First-principles data

Calculations on tetragonal ScTi2Pt9 [P4/mmm, no. 123] with r2SCAN yield a modulus of elasticity in shear of 112 GPa, a modulus of elasticity of 292 GPa, a Poisson's ratio (μ) of 0.30, a ρ of 17.2 g/cm^3, a bulk modulus −V(∂P/∂V) of 244 GPa and a universal anisotropy index A^U of 0.37.
With r2SCAN, we obtain for tetragonal Y2Pd4Ga3Sn [P-4m2, no. 115] a modulus of elasticity in shear of 29.5 GPa, a modulus of elasticity of 81.5 GPa, a Poisson's ratio (μ) of 0.38, a ρ of 8.15 g/cm^3, a bulk modulus −V(∂P/∂V) of 112 GPa and a universal anisotropy index A^U of 0.91.
Calculations on cubic Zr3Pt [Pm-3n, no. 223] with r2SCAN yield a modulus of elasticity in shear of 30.2 GPa, a modulus of elasticity of 84.5 GPa, a Poisson's ratio (μ) of 0.40, a ρ of 9.66 g/cm^3, a bulk modulus −V(∂P/∂V) of 137 GPa and a universal anisotropy index A^U of 2.2.
With r2SCAN, we obtain for La3ZnGa2 [P4/mmm] a modulus of elasticity in shear of 27.0 GPa, a modulus of elasticity of 69.2 GPa, a Poisson's ratio (μ) of 0.28, a ρ of 6.42 g/cm^3, a bulk modulus −V(∂P/∂V) of 52.5 GPa and a universal anisotropy index A^U of 0.61.
Calculations on orthorhombic TmPdZn [Pnma, no. 62] with r2SCAN yield a modulus of elasticity in shear of 27.3 GPa, a modulus of elasticity of 75.3 GPa, a Poisson's ratio (μ) of 0.38, a ρ of 10.1 g/cm^3, a bulk modulus −V(∂P/∂V) of 104 GPa and a universal anisotropy index A^U of 3.6.
With r2SCAN, we obtain for orthorhombic Y6Al3O [Cmc21, no. 36] a modulus of elasticity in shear of 28.6 GPa, a modulus of elasticity of 73.7 GPa, a Poisson's ratio (μ) of 0.29, a ρ of 4.09 g/cm^3, a bulk modulus −V(∂P/∂V) of 58.1 GPa and a universal anisotropy index A^U of 0.34.
Calculations on hexagonal Sc3IrZn3Ge2 [P-62m, no. 189] with r2SCAN yield a modulus of elasticity in shear of 56.4 GPa, a modulus of elasticity of 144 GPa, a Poisson's ratio (μ) of 0.28, a ρ of 7.17 g/cm^3, a bulk modulus −V(∂P/∂V) of 108 GPa and a universal anisotropy index A^U of 0.39.
Calculations on Au2TiIn [Fm-3m] with r2SCAN yield a modulus of elasticity in shear of 28.5 GPa, a modulus of elasticity of 79.9 GPa, a Poisson's ratio (μ) of 0.40, a ρ of 12.8 g/cm^3, a bulk modulus −V(∂P/∂V) of 133 GPa and a universal anisotropy index A^U of 7.4.